Simulation summary

Na7Ir8O24 (R3) / r²SCAN (remark: the magnetic order is undecided) / largest atomic moment: 0.62 μB / magnetisation: 0.02 T
Bi3ScTa12O36 (Pm) / r2SCANh / calculated band gap: 4.18 eV
K2La(NO3)5·2H2O (Fdd2) / r²SCAN / net moment: 0.00 μB/atom
LiPa3O8 (P-62c) / r²SCAN / net moment: 0.00 μB/atom